r2SCAN predicts that the monoclinic CoSi(10-2) surface (space group P2₁/c) (spin-restricted) has a workfunction of 5.02 eV. Experimentally, CoSi (P213) has a work function of 4.87 eV (polycrystal).
r2SCAN gives the CsCl-type FeRh(210) surface a workfunction of 4.27 eV.
PBEsol predicts that the hexagonal BaCoPd₄(11-21) surface (space group P-6m2) has a workfunction of 3.93 eV.
r2SCAN gives the (001) surface of BaTi2Bi2 (space group I4/mmm) a workfunction of 1.50 eV.
r2SCAN predicts that the orthorhombic PrZn₃(001) surface (space group Pnma) has a workfunction of 2.99 eV.
r2SCAN gives the (10-10) surface of WOs3 (space group P63/mmc) a workfunction of 5.00 eV.
r2SCAN predicts that the tetragonal Mo₃Mn(104) surface (space group P4/mmm) has a workfunction of 4.54 eV.
r2SCAN predicts that the (110) surface of Ta3Si (space group P42/n) has a workfunction of 3.75 eV.
r2SCAN predicts that the tetragonal Mn₄Pd(101) surface (space group I4/m) has a workfunction of 3.76 eV.
r2SCAN gives the orthorhombic MnGa(100) surface (space group Pmma) a workfunction of 4.52 eV.
r2SCAN gives the orthorhombic FeNi₂(051) surface (space group Immm) a workfunction of 4.56 eV.
PBEsol predicts that the tetragonal TaV₂Mo₂C₃(110) surface (space group I4/mmm) has a workfunction of 4.42 eV.
r2SCAN predicts that the Heusler Pd₂TiSn(331) surface (space group Fm-3m) has a workfunction of 4.53 eV.
r2SCAN gives the trigonal VRu₃Ge₂(11-20) surface (space group P-3m1) a workfunction of 4.60 eV.
r2SCAN gives the (111) surface of FeIr3 (space group I4/mmm) a workfunction of 4.92 eV.
r2SCAN predicts that the orthorhombic HfFeP(013) surface (space group Pnma) has a workfunction of 3.88 eV.
r2SCAN predicts that the cubic LiVCoGe(110) surface (space group F-43m) has a workfunction of 3.00 eV.
r2SCAN gives the rhombohedral Zr₃O(22-43) surface (space group R-3m) a workfunction of 3.03 eV.
r²SCAN+rVV10 gives the rhombohedral InSn₃Sb(10-17) surface (space group R-3m) a workfunction of 4.37 eV.
r2SCAN predicts that the (0001) surface of Li2V3AlC28S8 (space group R-3) has a workfunction of 3.76 eV.
r2SCAN gives the cubic Cr₆GaGe(210) surface (space group Pm-3) a workfunction of 4.36 eV.
r2SCAN gives the (10-10) surface of Ta2Nb6Ge (space group R-3) a workfunction of 4.40 eV.
r2SCAN gives the (211) surface of NaIn3 (space group Pnma) a workfunction of 3.73 eV.
r²SCAN+rVV10 gives the (1-10) surface of MgCdAs8 (space group P-1) a workfunction of 4.45 eV.